## ZnGeP2 (P-4m2), +3% biaxial strain in the (001) plane, other dimensions held
PET-MAD-S 1.6 (machine-learned potential) results
energy relative to the unstrained cell: 18.40 meV/atom
mean in-plane stress, positive in tension: 4.669 GPa

## Hg4 Se2 Te3 Zn1 (R3m), -2% biaxial strain in the (11-20) plane
PET-OMat-S+D3(BJ) (machine-learned potential) results
energy relative to the unstrained cell: 5.323 meV/atom
mean in-plane stress, positive in tension: -1.341 GPa